First-principles data

A Ga atom (bonded to 4 O; 2.62 Å from the defect) at interstitial H (charge -1; as H on metal; nearest metals In at 2.0 Å, In at 2.0 Å, Ga at 2.6 Å, Zn at 3.2 Å and In at 3.3 Å) in amorphous In-Ga-Zn oxide (In:Ga:Zn = 2:3:1) was studied in r2SCAN meta-GGA (remark: such values missed their lab check; a learned potential made the glass; usually not the lowest form at this charge), where its ⁷¹Ga quadrupolar coupling constant C_Q equals -16.7 MHz and its asymmetry parameter η of the electric field gradient tensor equals 0.72.

A Ga atom (bonded to 4 O; 3.70 Å from the defect) at an O vacancy holding two H (charge +2; as one H on metal and a hydroxyl; the missing O was bonded to 2 In and 2 Ga; nearest metals Ga at 1.8 Å, In at 2.4 Å, Ga at 2.4 Å, In at 2.4 Å and Ga at 3.4 Å) in amorphous In-Ga oxide (In:Ga = 3:1) was studied in LAK on r²SCAN geometries (remark: such values missed their lab check; a learned potential made the glass), where its ⁷¹Ga quadrupolar coupling constant C_Q equals -12.5 MHz.

Within LAK on r²SCAN geometries, a Ga atom (bonded to 5 O; 3.57 Å from the defect) at interstitial H (charge -1; as H on metal; nearest metals In at 1.8 Å, Ga at 2.3 Å, Ga at 2.5 Å, In at 3.0 Å and In at 3.1 Å) in amorphous In-Ga oxide (In:Ga = 1:2) (remark: such values missed their lab check; a learned potential made the glass; usually not the lowest form at this charge) is found to have a ⁷¹Ga quadrupolar coupling constant C_Q of -14.2 MHz.

Within HSE06 on r²SCAN geometries, a Ga atom (with a share of the trapped electrons; neighbours O at 1.91, 1.95 and 2.02 Å; nearest metal In at 2.67 Å; 4.46 Å from the defect) at interstitial H (charge -1; as a hydroxyl; nearest metals Ga at 2.3 Å, Ga at 2.5 Å, In at 2.5 Å, In at 3.2 Å and In at 3.2 Å) in amorphous indium gallium oxide with an atomic In:Ga ratio of 1:1 (remark: such values missed their lab check; a learned potential made the glass; metals trap two of the electrons, and in HSE06 such forms are almost never as stable as charge +1; includes a lasting rearrangement of the glass) is found to have a ⁷¹Ga quadrupolar coupling constant C_Q of -22.5 MHz and an asymmetry parameter η of the electric field gradient tensor of 0.86.

A Ga atom (with a share of the trapped electrons; neighbours O at 1.87, 1.89 and 1.96 Å; nearest metal Zn at 2.37 Å; 2.72 Å from the defect) at an O vacancy holding one H (charge -1; as H on metal; the missing O was bonded to 1 Ga and 2 Zn; nearest metals Zn at 1.5 Å, Zn at 2.1 Å, Ga at 2.7 Å, Ga at 2.9 Å and Ga at 3.4 Å) in amorphous Ga-Zn oxide (Ga:Zn = 1:1) was studied in HSE06 on r²SCAN geometries (remark: such values missed their lab check; a learned potential made the glass; metals trap two of the electrons; the sign means little, as η is near 1), where its ⁷¹Ga quadrupolar coupling constant C_Q equals -25.1 MHz and its asymmetry parameter η of the electric field gradient tensor equals 0.98.

A Ga atom (bonded to 4 O; 3.55 Å from the defect) at interstitial H (charge +1; as a hydroxyl; nearest metals Ga at 2.3 Å, In at 2.6 Å, Ga at 2.7 Å, In at 2.9 Å and In at 2.9 Å) in amorphous indium gallium oxide with an atomic In:Ga ratio of 1:5 was studied in r2SCAN meta-GGA (remark: such values missed their lab check; a learned potential made the glass), where its ⁷¹Ga quadrupolar coupling constant C_Q equals 32.9 MHz and its asymmetry parameter η of the electric field gradient tensor equals 0.20.

Within r2SCAN meta-GGA, a Ga atom (bonded to 5 O; 2.75 Å from the defect) at an O vacancy with one H 3.2 Å away (charge -1; as H on metal; the missing O was bonded to 1 In, 1 Ga and 2 Zn; the metals nearest to the vacant site are Ga at 1.5 Å, In at 1.9 Å, Zn at 2.2 Å, In at 3.0 Å and In at 3.6 Å) in amorphous oxide with a metal composition of In:Ga:Zn = 2:1:2 (remark: such values missed their lab check; a learned potential made the glass; metals trap two of the electrons, and in HSE06 such forms are almost never as stable as charge +1) is found to have a ⁷¹Ga quadrupolar coupling constant C_Q of 23.5 MHz and an asymmetry parameter η of the electric field gradient tensor of 0.48.

A Ga atom (bonded to 5 O; to 4 O without the defect; 3.67 Å from the defect) at an O vacancy (charge 0; the missing O was bonded to 3 Ga; nearest metals Ga at 1.4 Å, Ga at 1.6 Å, Ga at 2.6 Å, Ga at 3.3 Å and Ga at 3.3 Å) in amorphous Ga-Zn oxide (Ga:Zn = 5:1) was studied in HSE06 on r²SCAN geometries (remark: such values missed their lab check; a learned potential made the glass; includes a lasting rearrangement of the glass), where its ⁷¹Ga quadrupolar coupling constant C_Q equals -20.2 MHz.

Within HSE06 on r²SCAN geometries, a Ga atom (bonded to 5 O; to 4 O without the defect; 3.95 Å from the defect) at an O vacancy (charge +2; the missing O was bonded to 2 Ga and 2 Zn; nearest metals Ga at 2.1 Å, Ga at 2.3 Å, Zn at 2.4 Å, Zn at 2.7 Å and Ga at 3.6 Å) in amorphous gallium zinc oxide with an atomic Ga:Zn ratio of 2:1 (remark: such values missed their lab check; a learned potential made the glass; the sign means little, as η is near 1) is found to have a ⁷¹Ga quadrupolar coupling constant C_Q of 14.1 MHz.

A Ga atom (bonded to 4 O at 1.80 to 1.90 Å) (the lower in coupling of 2 such) in a-Ga2O3 (defect-free, quenched sample 8) was studied in HSE06 on r²SCAN geometries (remark: such values missed their lab check; a learned potential made the glass; the sign means little, as η is near 1), where its ⁷¹Ga quadrupolar coupling constant C_Q equals 19.4 MHz.

Within LAK on r²SCAN geometries, a Ga atom (bonded to 5 O; 3.37 Å from the defect) at interstitial H (charge -1; as H on metal; nearest metals Zn at 1.8 Å, In at 1.8 Å, Zn at 3.2 Å, Ga at 3.4 Å and Ga at 3.7 Å) in amorphous In-Ga-Zn oxide (In:Ga:Zn = 4:1:1) (remark: such values missed their lab check; a learned potential made the glass; usually not the lowest form at this charge; includes a lasting rearrangement of the glass) is found to have a ⁷¹Ga quadrupolar coupling constant C_Q of -20.8 MHz.

A Ga atom (neighbours O at 1.81, 1.81 and 1.84 Å; H at 1.57 Å; nearest metal Ga at 3.01 Å; 1.57 Å from the defect) at interstitial H (charge -1; as H on metal; nearest metals Ga at 1.6 Å, Ga at 1.8 Å, Zn at 2.8 Å, Ga at 3.1 Å and In at 3.2 Å) in amorphous oxide with a metal composition of In:Ga:Zn = 1:4:1 was studied in LAK on r²SCAN geometries (remark: such values missed their lab check; a learned potential made the glass; usually not the lowest form at this charge; the sign means little, as η is near 1), where its ⁷¹Ga quadrupolar coupling constant C_Q equals -5.7 MHz and its asymmetry parameter η of the electric field gradient tensor equals 0.98.

Within r2SCAN meta-GGA, a Ga atom (bonded to 4 O at 1.82 to 1.86 Å) (the 2nd highest in coupling of 3 such) in a-InGaZnO4 (cooling rate 3 K/ps) (defect-free, quenched sample 6) (remark: such values missed their lab check; a learned potential made the glass; the sign means little, as η is near 1) is found to have a ⁷¹Ga quadrupolar coupling constant C_Q of -8.2 MHz and an asymmetry parameter η of the electric field gradient tensor of 0.98.

A Ga atom (bonded to 4 O at 1.81 to 1.89 Å) in amorphous In-Ga-Zn oxide (In:Ga:Zn = 5:1:6) (defect-free, quenched sample 7) was studied in HSE06 on r²SCAN geometries (remark: such values missed their lab check; a learned potential made the glass), where its ⁷¹Ga quadrupolar coupling constant C_Q equals -17.4 MHz.

A Ga atom (bonded to 4 O at 1.78 to 1.94 Å) in amorphous oxide with a metal composition of In:Ga:Zn = 3:1:1 (defect-free, quenched sample 5) was studied in HSE06 on r²SCAN geometries (remark: such values missed their lab check; a learned potential made the glass), where its ⁷¹Ga quadrupolar coupling constant C_Q equals 22.5 MHz.

A Ga atom (bonded to 4 O; 3.09 Å from the defect) at an O vacancy holding two H (charge 0; as two H on metals; the missing O was bonded to 1 In, 1 Ga and 1 Zn; nearest metals Ga at 1.8 Å, Zn at 1.9 Å, In at 2.2 Å, Ga at 3.2 Å and Ga at 3.5 Å) in amorphous oxide with a metal composition of In:Ga:Zn = 3:2:1 was studied in LAK on r²SCAN geometries (remark: such values missed their lab check; a learned potential made the glass), where its ⁷¹Ga quadrupolar coupling constant C_Q equals -18.0 MHz.